DFT results

TaMo7N8 (space group Cm), O substituting for N (site 5 of 6), 1 in 16 | DFT-PBEsol | D(E) averaged from about 0.4 eV below to about 0.4 eV above E_F 0.401 states/eV per atom
SrAg2GaSn (space group Imm2), neutral Ag-on-Ga antisite, 25-atom cell | DFT-r2SCAN | D(E) averaged from about 0.4 eV below to about 0.4 eV above E_F 0.387 states/eV per atom
tetragonal Ca2BiAs (space group P4/mmm), neutral bismuth self-interstitial (Bi_i), 32-site supercell | DFT (LDA) | D(E) averaged from about 0.4 eV below to about 0.4 eV above E_F 0.457 states/eV per atom
rhombohedral Y3HfNi8 (space group R3m), neutral yttrium vacancy (V_Y) (next to 3 Hf, 12 Ni and 1 Y), 36-site supercell | DFT-r2SCAN | D(E) averaged from about 0.4 eV below to about 0.4 eV above E_F 0.755 states/eV per atom
monoclinic Ta4Nb4AsP7 (space group Cm), neutral niobium vacancy (V_Nb) (site 4 of 4), 32-site supercell | MS-PBEl | D(E) averaged from about 0.4 eV below to about 0.4 eV above E_F 0.365 states/eV per atom
Heusler TaCo2Al, palladium substitutional on aluminum (Pd_Al), 1/8 substitution | BEEF-vdW | D(E) averaged from about 0.4 eV below to about 0.4 eV above E_F 0.504 states/eV per atom | degree of spin polarisation around E_F 30.82 % | net spin magnetisation per cell 12.99 Bohr magnetons | maximum spin magnetic moment on a single atom 0.922 Bohr magnetons
cubic ScCu4Al (space group F-43m), germanium substitutional on aluminum (Ge_Al), 1/4 substitution | DFT-HSE06 | D(E) averaged from about 0.4 eV below to about 0.4 eV above E_F 0.226 states/eV per atom
L12 AuCu3 | r²SCAN+rVV10+SOC | D(E) averaged from about 0.4 eV below to about 0.4 eV above E_F 0.286 states/eV per atom